Computed values

crystal	space group	theory	remark	mean carrier speed at the Fermi energy [10⁵ m/s]
TaSi2	Fm-3m, no. 225	r2SCAN+rVV10	doubtful	6.793